Sc3Au5 [P-62m] by r2SCAN -> nearest neighbours (Sc–Au) 2.80 Å, nearest neighbours (Au–Au) 2.86 Å
Mn2FeIr [No. 119] by r2SCAN -> nearest neighbours (Mn–Fe) 2.66 Å, nearest neighbours (Mn–Ir) 2.66 Å, nearest neighbours (Mn–Mn) 2.66 Å
Cs2In2As2O7 [No. 44] by r2SCAN -> nearest neighbours (As–O) 1.76 Å, nearest neighbours (In–O) 2.01 Å, nearest neighbours (Cs–O) 2.93 Å
Fe2ZnAl [No. 123] by r2SCAN -> nearest neighbours (Fe–Fe) 2.58 Å, nearest neighbours (Zn–Al) 2.58 Å
K2AgU2Se6 [No. 12] by r²SCAN+rVV10 -> nearest neighbours (U–Se) 2.78 Å, nearest neighbours (Ag–Se) 2.92 Å, nearest neighbours (K–Se) 3.26 Å
C15 HfW2 [No. 227] by r2SCAN -> nearest neighbours (W–W) 2.68 Å, nearest neighbours (Hf–W) 3.15 Å
cubic As4O6 by r²SCAN+rVV10 -> nearest neighbours (As–O) 1.80 Å
Ra2MnZn2As2O2 [I4/mmm] by r2SCAN -> nearest neighbours (Mn–O) 2.13 Å, nearest neighbours (Zn–As) 2.57 Å, nearest neighbours (Ra–O) 2.84 Å